Simulation summary

| crystal | space group | method | volume at 300 K from a machine-learned potential including vibrational effects [Å³ per atom] |
|---|---|---|---|
| YMoN3 | C2/c | a learned potential, at 300 K with vibrations, on a structure that the potential relaxed and DFT didn't | 14.28 |